r2SCAN+rVV10 gives copper iodide (CuI3) (P-1) an exfoliation energy (E_exf) of 17.1 meV Å⁻².
r²SCAN predicts that the (001) face of intermetallic Sr3Pd2Cu (Pnma) has a work function φ of 2.8 eV.
r²SCAN predicts that BaCaTi2O6 (Fm-3m) has an E_f of -3.4 eV per atom.
HSEsol gives Cu2GaBSe4 (I-4) an E_f of -0.4 eV per atom.
a fit to the RPA's screening (on r2SCAN's bands) predicts that mercury beryllium telluride (Hg3BeTe4) (P-43m) has an inverse screening length of 1.14 Å⁻¹.
r²SCAN gives Pt2Ge (I4/mmm) an incompressibility of 198 GPa.
r2SCAN+rVV10 predicts that rubidium thulium bromide (RbTmBr4) (C2/c) has a volume of 43 Å3/atom.
r²SCAN gives the (11-23) face of titanium ruthenium silicide (Ti3Ru4Si) (R-3m) a surface energy σ of 3.0 J m⁻².